Computed values

| formula | space group | system | theory | remark | result | observed |
|---|---|---|---|---|---|---|
| Li4CuNBrCl | Imm2 | (010)-plane biaxial strain: -0.5% | r2SCAN | - | unit-cell parameter a 3.630 angstrom; lattice constant b 6.139 angstrom; cell length c 11.69 angstrom; crystal density 2.814 g/cm3; mean distance to the closest neighbouring atom 2.092 angstrom; shortest Li–X distance (X in the first shell) 1.974 angstrom | - |
| GaAlSSe2 | Cc | - | r2SCAN+rVV10 | - | hole effective mass m_h* harmonically averaged over directions 0.623 m_e | - |
| CaPAs | P21/m | - | PBEsol | - | volume per atom 21 A^3/atom | - |
| MgCu2GeTe4 | I-42m | at 8 GPa | PET-OMat-S (machine-learned potential) | - | volume per atom 26 A^3/atom | - |
| Nb3Ti3Ge2Si | P-62m | - | PET-OMat-S (machine-learned potential) | - | second-order elastic constant C44 100.8 GPa; Hill-averaged Poisson ratio 0.275; longitudinal acoustic velocity (polycrystalline average) 6.386 km/s; S-wave velocity of the polycrystalline material 3.558 km/s; Debye temperature (elastic) 464.3 K | - |
| MoNiSi | Imma | - | LDA | - | near-Fermi-level density of states (DOS, window half-width ≈ 0.2 eV) 0.656 states/eV per atom | - |
| YScIn2N4 | P2/m | - | PET-OMat-S+D3(BJ) (machine-learned potential) | - | ΔE_f -0.9 eV per atom | - |
| CsRbPbBrI3 | Imm2 | - | PBEsol | - | ΔE_f -1.4 eV per atom | - |
| T′-lanthanum cuprate | I4/mmm | - | LDA | - | near-Fermi-level density of states (DOS, window half-width ≈ 0.2 eV) 0.133 states/eV per atom | - |
| CaCu2SiS4 | I-42m | - | r2SCAN+D3(BJ)-ATM | - | m_e* 0.80 m_e | - |
| RbAgS | P63/mmc | - | HSE06 | - | ΔE_f -0.7 eV per atom | - |
| SrTiCl6 | R-3m | - | HSE06 | - | computed direct gap E_g,dir 3.578 eV | - |
| Nd2AuZnSi2 | P-6m2 | at 6 gigapascals | WC | - | near-Fermi-level density of states (DOS, window half-width ≈ 0.2 eV) 1.575 states/eV per atom; spin polarization ratio near the Fermi energy 84.95 %; largest on-site spin moment 3.584 μB | - |
| SnGe5 | Imm2 | +4.5% biaxial strain in the (010) plane | PET-MAD-S 1.6 (machine-learned potential) | - | volume per atom 27 A^3/atom | - |
| Ca3GeO5 | P-43m | - | r2SCAN | - | hole effective mass m_h* harmonically averaged over directions 2.145 m_e | - |
| Hf3NbCN3 | I4mm | - | r2SCAN | - | volume per atom 12 A^3/atom | - |
| CsRb2Au3Br6 | C2/m | - | r2SCAN | - | mean bond length between the Rb site and its 6 nearest neighbours 3.482 angstrom | - |
| Ba2VS2Se2 | I4/mmm | - | PET-OMat-S (machine-learned potential) | - | Hill shear modulus 26.67 GPa; VRH Young's modulus 68.11 GPa; second-order elastic constant C11 92.73 GPa; second-order elastic constant C12 46.31 GPa; second-order elastic constant C13 26.55 GPa; second-order elastic constant C33 79.85 GPa | - |
| PtV2Si2 | P4/mbm | constrained to the PtNi2Si2 lattice | HSEsol+SOC | - | near-Fermi-level density of states (DOS, window half-width ≈ 0.2 eV) 0.343 states/eV per atom | - |
| ScHf4Ti | Amm2 | +1.2% biaxial strain in the (100) plane | HSE06 | - | volume per atom 22 A^3/atom | - |
| CuAu-ordered CuGaS2 | P-4m2 | - | mBEEF | - | m_e* 0.19 m_e | CuGaS2 (I-42d): electron mass = 0.13 m_e (phase-shift-difference) |
| Mo4S5Se3 | P3m1 | - | rVV10+SOC | - | computed direct gap E_g,dir 0.344 eV | - |
| Sc5Ga3N8 | R-3m | - | BEEF-vdW | doubtful: it includes the strain energy of another functional's geometry | ΔE_f -1.1 eV per atom | - |
| SrPt2Zn3 | P6/mmm | - | MS-PBEl | - | volume per atom 18 A^3/atom | - |